First-principles data

Sc2RuNi (P4/mmm), (110) surface, 9.0 Å film | PET-OMat-S (machine-learned potential) | surface energy σ 1.60 J m⁻²
trigonal NaGeBiTe$_3$ (No. 156) | HISS | calculated band gap 1.55 eV
tetragonal MgLa$_2$SiO$_6$(100) slab (No. 87), 8.0 Å thin film | r²SCAN | E$_{vac}$ − E$_{CBM}$ 2.02 eV
trigonal NaRhS$_2$(11-20) slab (No. 164), 10.8 Å thin film | rev-vdW-DF2 (remark: doubtful: it includes the strain energy of another functional's geometry) | surface energy σ 1.18 J m⁻²
alpha′-CoFe, Zn substitutional on Fe (ZnFe), sublattice concentration 1/16 | r²SCAN | a 2.838 Å | average nearest-neighbor distance at the 8-coordinate dopant site 2.500 Å | ΔV/V (per-atom volumes) -0.027 %
tetragonal V$_4$MoAl (No. 123), Tl substitutional on Al (Tl$_\text{Al}$), sublattice concentration 1/4 | PET-OMAD-S (machine-learned potential) | ΔE$_{sub}$ 1.48 eV
monoclinic Fr$_4$IrO$_4$ (No. 12) | GGA-PBEsol (remark: not the ground state) | calculated HOMO-LUMO energy gap ΔE$_{HL}$ 0.142 eV
rhombohedral Mg$_4$Pd$_3$ (No. 148), neutral Mg vacancy (VMg) (next to 2 Mg and 6 Pd), 28-atom simulation cell, Pd-rich chemical potentials | HSE (remark: doubtful: it includes the strain energy of another functional's geometry) | E$_{form}$ -1.25 eV
rhombohedral SrMgBiI (No. 166), atomically thin sheet, layer number N = 1 | r2SCAN+D3(BJ) | ionisation energy 5.17 eV
InAlP2 (Cm) | DFT-LDA (remark: doubtful: it includes the strain energy of another functional's geometry) | formation energy per atom -0.39 eV/atom
SrLaPt2As2 (P-3m1), (11-20) surface, 8.6 Å film | HSE (remark: doubtful: it includes the strain energy of another functional's geometry) | surface energy σ 1.15 J m⁻²
trigonal Sc$_3$GaAl$_2$N$_6$ (No. 156), P substitutional on N (PN) (site 6 of 6), sublattice concentration 1/18 | PBE0 | calculated largest energy gap near the Fermi level 4.309 eV | calculated HOMO-LUMO energy gap ΔE$_{HL}$ 4.309 eV
tetragonal MnGaAl (No. 131), neutral H interstitial defect (H$_\text{i}$), cell size N$_{atoms}$ = 24 | PBEsol+DMFT | largest long-lived d-shell local moment in the paramagnetic state 1.640 μB | maximum equal-time d-shell moment 2.436 μB
monoclinic HgTl$_2$SnI$_4$ (No. 12), neutral He interstitial defect (He$_\text{i}$), 24-atom supercell, elemental reference states | LAK (remark: doubtful: it includes the strain energy of another functional's geometry) | E$_{form}$ 0.47 eV
monoclinic Mg$_2$Pd$_5$Au$_5$ (No. 12), neutral Au vacancy (VAu) (next to 2 Au, 4 Mg and 6 Pd), cell size N$_{atoms}$ = 36 | HSE | average DOS within approximately ±0.4 eV of the Fermi level 0.254 states/eV per atom
orthorhombic CaLaNi$_4$In$_2$ (No. 25), neutral Ni antisite on the Ca site (NiCa), cell size N$_{atoms}$ = 32 | BLYP | average DOS within approximately ±0.4 eV of the Fermi level 0.789 states/eV per atom